## Si3Ti2V (Amm2, No. 38), (100) plane strained biaxially by +1.6%
PET-OMat-S (machine-learned potential) results
V/N: 14.3 Å³/atom

## Cs2KRbAg2Sb2 (Pm)
DFT-HSE06 results
heat of formation: -0.44 eV atom⁻¹

## S3SeSn2 (P-1, No. 2), (100) plane strained biaxially by +0.8%
r2SCAN+D3(BJ) results
remark: without LO-TO splitting
highest phonon wavenumber at q = 0 (without LO–TO splitting): 325 1/cm

## Ca3BN3 (P4/mmm)
DFT-HSE06 results
theoretical smallest valence-to-conduction band gap at the same k-point: 1.401 eV